First-principles data

Q: What does r²SCAN give for Co4P4Se3S in R3?
A: The V/N is 14 Å3/atom.

Q: What does LDA give for NbW2Mo4 in C2/m (at 4 GPa)?
A: The density of states N(E) averaged over approximately EF ± 0.2 eV is 0.496 states/eV per atom.